Computed values

r2SCAN run on amorphous In-Ga-Zn oxide (In:Ga:Zn = 5:1:3), In atom (bonded to 6 O; 2.87 Å from the defect) at interstitial H (charge -1; as a hydroxyl; nearest metals Zn at 2.6 Å, In at 2.8 Å, In at 2.9 Å, In at 3.1 Å and In at 3.1 Å) (remark: not checked against measurements; a learned potential made the glass; metals trap two of the electrons, and in HSE06 such forms are almost never as stable as charge +1; includes a lasting rearrangement of the glass; without the cell's charged background, about 0.2 eV higher per unit of positive charge; with the core hole its sign may differ) finished: initial-state In 1s core-level binding energy shift relative to the In average in the defect-free film = -0.50 eV, In 1s BE shift (initial state only, same atom, defective minus pristine) = -0.10 eV
r2SCAN run on a-InGaZnO₄ (low density, 4.75 g/cc), In atom (bonded to 4 O; to 5 O without the defect; 3.73 Å from the defect) at an O vacancy holding two H (charge +2; as one H on metal and a hydroxyl; the missing O was bonded to 1 In, 1 Ga and 1 Zn; nearest metals Ga at 1.8 Å, In at 2.1 Å, Zn at 2.6 Å, Ga at 3.1 Å and Zn at 3.8 Å) (remark: not checked against measurements; a learned potential made the glass; without the cell's charged background, about 0.2 eV higher per unit of positive charge; with the core hole its sign may differ) finished: initial-state In 1s core-level binding energy shift relative to the In average in the defect-free film = 0.12 eV, In 1s BE shift (initial state only, same atom, defective minus pristine) = 0.51 eV
r2SCAN run on amorphous ternary oxide containing indium and gallium in a mole ratio of 3 to 1, In atom (bonded to 6 O; 2.64 Å from the defect) at interstitial H (charge -1; as a hydroxyl; nearest metals In at 2.6 Å, In at 2.6 Å, In at 3.2 Å, Ga at 3.2 Å and In at 3.3 Å) (remark: not checked against measurements; a learned potential made the glass; it may ionize in a larger cell; metals trap two of the electrons, and in HSE06 such forms are almost never as stable as charge +1; without the cell's charged background, about 0.2 eV higher per unit of positive charge; with the core hole its sign may differ) finished: initial-state In 1s core-level binding energy shift relative to the In average in the defect-free film = -0.53 eV, In 1s BE shift (initial state only, same atom, defective minus pristine) = -0.32 eV
r2SCAN run on amorphous 3:1:1 indium-gallium-zinc oxide, In atom (bonded to 7 O; 2.93 Å from the defect) at interstitial H (charge -1; as a hydroxyl; nearest metals In at 2.5 Å, In at 2.6 Å, In at 2.7 Å, Zn at 2.8 Å and In at 2.8 Å) (remark: not checked against measurements; a learned potential made the glass; metals trap two of the electrons, and in HSE06 such forms are almost never as stable as charge +1; includes a lasting rearrangement of the glass; without the cell's charged background, about 0.2 eV higher per unit of positive charge; with the core hole its sign may differ) finished: initial-state In 1s core-level binding energy shift relative to the In average in the defect-free film = 0.35 eV, In 1s BE shift (initial state only, same atom, defective minus pristine) = 0.11 eV
r2SCAN run on amorphous ternary oxide containing indium and gallium in a mole ratio of 1 to 2, In atom (bonded to 6 O; 3.96 Å from the defect) at interstitial H (charge -1; as H on metal; nearest metals Ga at 1.8 Å, In at 1.9 Å, In at 2.7 Å, Ga at 2.9 Å and Ga at 3.4 Å) (remark: not checked against measurements; a learned potential made the glass; usually not the lowest form at this charge; without the cell's charged background, about 0.2 eV higher per unit of positive charge; with the core hole its sign may differ) finished: initial-state In 1s core-level binding energy shift relative to the In average in the defect-free film = -0.34 eV, In 1s BE shift (initial state only, same atom, defective minus pristine) = -0.13 eV
r2SCAN run on amorphous In-Zn oxide (In:Zn = 1:2), In atom (bonded to 5 O; to 6 O without the defect; 2.32 Å from the defect) at an O vacancy holding one H (charge +1; as H on metal; the missing O was bonded to 1 In and 3 Zn; nearest metals Zn at 1.6 Å, Zn at 2.3 Å, In at 2.3 Å, Zn at 2.9 Å and Zn at 3.6 Å) (remark: not checked against measurements; a learned potential made the glass; includes a lasting rearrangement of the glass; without the cell's charged background, about 0.2 eV higher per unit of positive charge; with the core hole its sign may differ) finished: initial-state In 1s core-level binding energy shift relative to the In average in the defect-free film = 0.07 eV, In 1s BE shift (initial state only, same atom, defective minus pristine) = -0.02 eV
r2SCAN run on amorphous In-Ga oxide (In:Ga = 2:1), In atom (bonded to 6 O; 3.63 Å from the defect) at interstitial H (charge +1; as a hydroxyl; nearest metals Ga at 2.4 Å, In at 2.4 Å, Ga at 2.6 Å, Ga at 2.6 Å and In at 2.8 Å) (remark: not checked against measurements; a learned potential made the glass; includes a lasting rearrangement of the glass; without the cell's charged background, about 0.2 eV higher per unit of positive charge; with the core hole its sign may differ) finished: initial-state In 1s core-level binding energy shift relative to the In average in the defect-free film = 0.50 eV, In 1s BE shift (initial state only, same atom, defective minus pristine) = 0.01 eV
r2SCAN run on amorphous 1:1:4 indium-gallium-zinc oxide, In atom (neighbours O at 2.04, 2.08, 2.09, 2.21 and 2.35 Å; nearest metal In at 3.12 Å; 2.43 Å from the defect) at an O vacancy (charge +2; the missing O was bonded to 2 In and 2 Zn; nearest metals Zn at 2.4 Å, In at 2.4 Å, In at 2.4 Å, Zn at 2.9 Å and Zn at 3.4 Å) (remark: not checked against measurements; a learned potential made the glass; without the cell's charged background, about 0.2 eV higher per unit of positive charge; with the core hole its sign may differ) finished: initial-state In 1s core-level binding energy shift relative to the In average in the defect-free film = 0.23 eV, In 1s BE shift (initial state only, same atom, defective minus pristine) = 0.61 eV
r2SCAN run on amorphous 1:1:2 indium-gallium-zinc oxide, In atom (neighbours O at 2.05, 2.07, 2.17, 2.27 and 2.42 Å; nearest metal Zn at 3.10 Å; 3.54 Å from the defect) at an O vacancy (charge +2; the missing O was bonded to 1 In, 1 Ga and 2 Zn; nearest metals Zn at 1.8 Å, In at 2.3 Å, Zn at 2.5 Å, Zn at 3.0 Å and Ga at 3.1 Å) (remark: not checked against measurements; a learned potential made the glass; includes a lasting rearrangement of the glass; without the cell's charged background, about 0.2 eV higher per unit of positive charge; with the core hole its sign may differ) finished: initial-state In 1s core-level binding energy shift relative to the In average in the defect-free film = 0.29 eV, In 1s BE shift (initial state only, same atom, defective minus pristine) = 0.40 eV
r2SCAN run on amorphous 4:2:3 indium-gallium-zinc oxide, In atom (bonded to 6 O; 3.53 Å from the defect) at interstitial H (charge +1; as a hydroxyl; nearest metals Zn at 2.4 Å, In at 2.4 Å, In at 2.7 Å, In at 2.8 Å and In at 3.0 Å) (remark: not checked against measurements; a learned potential made the glass; without the cell's charged background, about 0.2 eV higher per unit of positive charge; with the core hole its sign may differ) finished: initial-state In 1s core-level binding energy shift relative to the In average in the defect-free film = -0.10 eV, In 1s BE shift (initial state only, same atom, defective minus pristine) = 0.10 eV
r2SCAN run on amorphous 2:2:1 indium-gallium-zinc oxide, In atom (bonded to 5 O; 3.16 Å from the defect) at interstitial H (charge -1; as a hydroxyl; nearest metals Ga at 2.4 Å, In at 2.6 Å, In at 2.7 Å, In at 3.2 Å and In at 3.2 Å) (remark: not checked against measurements; a learned potential made the glass; metals trap two of the electrons, and in HSE06 such forms are almost never as stable as charge +1; includes a lasting rearrangement of the glass; without the cell's charged background, about 0.2 eV higher per unit of positive charge; with the core hole its sign may differ) finished: initial-state In 1s core-level binding energy shift relative to the In average in the defect-free film = -0.34 eV, In 1s BE shift (initial state only, same atom, defective minus pristine) = 0.05 eV
r2SCAN run on amorphous 4:1:1 indium-gallium-zinc oxide, In atom (bonded to 6 O; 3.70 Å from the defect) at interstitial H (charge -1; as H on metal; nearest metals In at 1.8 Å, Zn at 2.1 Å, In at 2.6 Å, Zn at 2.8 Å and In at 3.0 Å) (remark: not checked against measurements; a learned potential made the glass; usually not the lowest form at this charge; without the cell's charged background, about 0.2 eV higher per unit of positive charge; with the core hole its sign may differ) finished: initial-state In 1s core-level binding energy shift relative to the In average in the defect-free film = -0.09 eV, In 1s BE shift (initial state only, same atom, defective minus pristine) = -0.01 eV
r2SCAN run on amorphous In-Ga-Zn oxide (In:Ga:Zn = 3:2:1), In atom (with a share of the trapped electrons; neighbours O at 2.15, 2.22, 2.26, 2.27 and 2.30 Å; nearest metal In at 2.81 Å; 2.7 Å from the defect) at interstitial H (charge -1; as a hydroxyl; nearest metals Zn at 2.3 Å, Ga at 2.5 Å, In at 2.7 Å, In at 2.7 Å and In at 2.7 Å) (remark: not checked against measurements; a learned potential made the glass; it may ionize in a larger cell; metals trap two of the electrons, and in HSE06 such forms are almost never as stable as charge +1; includes a lasting rearrangement of the glass; without the cell's charged background, about 0.2 eV higher per unit of positive charge; with the core hole its sign may differ) finished: initial-state In 1s core-level binding energy shift relative to the In average in the defect-free film = 0.07 eV, In 1s BE shift (initial state only, same atom, defective minus pristine) = 0.10 eV
r2SCAN run on amorphous In-Ga-Zn oxide (In:Ga:Zn = 5:1:6), In atom (neighbours O at 2.04, 2.06, 2.06 and 2.06 Å; nearest metal Zn at 3.08 Å; 2.31 Å from the defect) at an O vacancy (charge +2; the missing O was bonded to 2 In and 2 Zn; nearest metals In at 2.2 Å, Zn at 2.2 Å, Zn at 2.2 Å, In at 2.3 Å and Zn at 3.6 Å) (remark: not checked against measurements; a learned potential made the glass; includes a lasting rearrangement of the glass; without the cell's charged background, about 0.2 eV higher per unit of positive charge; with the core hole its sign may differ) finished: initial-state In 1s core-level binding energy shift relative to the In average in the defect-free film = 0.02 eV, In 1s BE shift (initial state only, same atom, defective minus pristine) = 0.44 eV
r2SCAN run on amorphous In-Ga-Zn oxide (In:Ga:Zn = 10:1:1), In atom (with a share of the trapped electrons; neighbours O at 2.16, 2.24, 2.26 and 2.28 Å; nearest metal In at 2.76 Å; 5.26 Å from the defect) at interstitial H (charge -1; as a hydroxyl; nearest metals Zn at 2.5 Å, In at 2.6 Å, In at 2.6 Å, In at 3.0 Å and In at 3.3 Å) (remark: not checked against measurements; a learned potential made the glass; it may ionize in a larger cell; metals trap two of the electrons, and in HSE06 such forms are almost never as stable as charge +1; without the cell's charged background, about 0.2 eV higher per unit of positive charge; with the core hole its sign may differ) finished: initial-state In 1s core-level binding energy shift relative to the In average in the defect-free film = 0.38 eV, In 1s BE shift (initial state only, same atom, defective minus pristine) = 0.00 eV
r2SCAN run on amorphous 2:1:2 indium-gallium-zinc oxide, In atom (bonded to 6 O; 2.78 Å from the defect) at interstitial H (charge +1; as a hydroxyl; nearest metals In at 2.5 Å, In at 2.7 Å, In at 2.8 Å, Zn at 2.8 Å and In at 2.9 Å) (remark: not checked against measurements; a learned potential made the glass; includes a lasting rearrangement of the glass; without the cell's charged background, about 0.2 eV higher per unit of positive charge; with the core hole its sign may differ) finished: initial-state In 1s core-level binding energy shift relative to the In average in the defect-free film = 0.12 eV, In 1s BE shift (initial state only, same atom, defective minus pristine) = 0.13 eV